DFT results

the Mo (100)/monolayer Sb₂Te₃ contact was studied in r2SCAN+rVV10 with HSE06 band edges (remark: the sheet didn't stay whole; this method failed a lab check: a barrier's change between two contacts, against spectra), where its electron barrier equals -0.22 eV and its hole barrier equals 0.954 eV.